DFT results

lone Cu adatom on an Ru-doped Cu(100) surface (1/4 of top-layer sites substituted) by PBEsol (remark: the added element's arrangement is assumed) -> nearest-neighbor Cu distance at the saddle point of the minimum-barrier hop 2.24 Å, vertical distance above the clean surface's outermost atom at the saddle of the minimum-barrier hop 1.69 Å, net Bader charge at the saddle point of the lowest-energy hopping path 0.06 e, adatom local spin magnetic moment, magnitude, by Hirshfeld analysis at the saddle of the minimum-barrier hop 0.00 Bohr magnetons